DFT results

formula & space group & case & observed & method & remark & result \\
\hline
HfZrH$_4$ & Imma, No. 74 & titanium atom occupying a zirconium lattice site (Ti$_{Zr}$) (site 2 of 2), 1 out of 4 & - & GGA-PBE & doubtful: it includes the strain energy of another functional's geometry & substitution energy E$_{sub}$ 0.38 eV \\
Bi$_2$Sb$_2$STe$_5$ & Cm, No. 8 & germanium atom occupying an antimony lattice site (Ge$_{Sb}$) (site 1 of 2), 1 out of 6 & - & PBE+D3(BJ) & - & substitution energy E$_{sub}$ 0.32 eV \\
rocksalt niobium carbide & - & (001) slab, d$_{slab}$ = 13.3 Å & - & GGA-PBE & - & density of states within about 0.2 eV of the Fermi energy 0.333 states/eV per atom \\
Co2NiSi6 & P-3m1 & (11-20) surface, 7.5 Å film & - & r²SCAN & - & average nearest-neighbour interatomic distance 2.291 Å; slab thickness between the outermost nuclei 5.772 Å; minimum distance between any two atoms 2.255 Å \\
SnGe & R-3m & - & - & PBE+D3 & - & calculated energy gap 0.00 eV \\
RuNiGeSi & P2$_1$, No. 4 & (100) slab, d$_{slab}$ = 14.0 Å & - & PET-OMat-S (machine-learned potential) & - & γ$_{surf}$ 1.44 J/m2 \\
strontium nitride fluoride & R-3m, No. 166 & - & - & GGA-PBE & - & V/N 19.3 Å^3/atom \\
cotunnite (lead chloride) & Pnma, No. 62 & (100) slab, d$_{slab}$ = 15.1 Å & - & GGA-PBEsol & - & γ$_{surf}$ 0.41 J/m2 \\
InNa3O2 & Pmmm & neutral In vacancy, 24-atom cell & - & r²SCAN & - & density of states within about 0.4 eV of the Fermi energy 0.205 states/eV per atom \\
orthorhombic silver selenide & - & (001) slab, d$_{slab}$ = 7.7 Å & - & GGA-PBE & - & valence band maximum below the vacuum level 5.05 eV \\
beta-silicon nitride & P6$_3$/m, No. 176 & (0001) slab, d$_{slab}$ = 7.3 Å & bulk Si3N4 (c (cubic), Fd-3m): band gap = 4.8 eV & PBE0@PBE & - & calculated lowest direct band-gap energy E$_{dir}$ 4.088 eV \\
Cd$_5$MgS$_5$Se & P31m, No. 157 & (10-10) slab, d$_{slab}$ = 12.4 Å & - & GGA-PBEsol & - & electron affinity 4.32 eV \\